At the DFT-HSE06 level, $\mathrm{Ru_{Ga}}$ in GaN (charge +2, spin 1/2, about Cs symmetry, nucleus: Ga with 4 N at 1.92 to 2.02 Å, 3.24 Å from the atom with the most spin, mean of 2 alike) (remark: the isotropic part lacks core polarization) shows an isotropic ⁶⁹Ga hyperfine coupling a of 4.53 MHz and an axial ⁶⁹Ga hyperfine coupling b (A∥ = a + 2b) of 1.79 MHz. At the r²SCAN on HSE06 geometries level, the $\mathrm{Ti_{Ga}}$–$\mathrm{Be_{Ga}}$ complex in β-Ga$_{2}$O$_{3}$ (charge +1, spin 1/2, on the Ga site with 4 O at a mean 1.84 Å and the Ga site with 6 O at a mean 2.00 Å, about Cs symmetry, nucleus: Ga with 4 O at 1.82 to 1.86 Å, 3.24 Å from the atom with the most spin) (remark: the isotropic part lacks core polarization; in a test radical the isotropic part was over 25% off the all-electron value) shows an isotropic ⁶⁹Ga hyperfine coupling a of -2.33 MHz and an axial ⁶⁹Ga hyperfine coupling b (A∥ = a + 2b) of 0.48 MHz. According to PBEsol on HSE06 geometries, Ga on In's site next to Mo on In's site in bixbyite In2O3 in Ia-3 (charge +2, spin 1/2, on the In site with 6 O at a mean 2.19 Å and the In site with 6 O at a mean 2.19 Å, about C1 symmetry, nucleus: Ga with 5 O at 1.89 to 2.10 Å, part of the defect, 3.51 Å from the atom with the most spin) (remark: the isotropic part lacks core polarization) has an isotropic ⁶⁹Ga hyperfine coupling a of 42.3 MHz and an axial ⁶⁹Ga hyperfine coupling b (A∥ = a + 2b) of 0.35 MHz. At the DFT-HSE06 level, the $\mathrm{H_{i}}$–$\mathrm{Zn_{Ga}}$ complex in GaP (charge -1, spin 1/2, about Cs symmetry, nucleus: Ga with 4 P at 2.36 Å, 3.89 Å from the atom with the most spin) (remark: this charge is never the stable one; the isotropic part lacks core polarization) shows an isotropic ⁶⁹Ga hyperfine coupling a of 93.1 MHz and an axial ⁶⁹Ga hyperfine coupling b (A∥ = a + 2b) of 4.34 MHz. According to r²SCAN on HSE06 geometries, Os on Ga's site in zinc-blende GaAs in F-43m (charge 0, spin 1/2, about C3v symmetry, nucleus: Ga with 4 As at 2.45 Å, 7.96 Å from the atom with the most spin, mean of 3 alike) (remark: sensitive to the k-mesh; rough, as it's sensitive to the k-mesh; the isotropic part lacks core polarization; in a test radical the isotropic part was over 25% off the all-electron value) has an isotropic ⁶⁹Ga hyperfine coupling a of 34.6 MHz and an axial ⁶⁹Ga hyperfine coupling b (A∥ = a + 2b) of 1.03 MHz.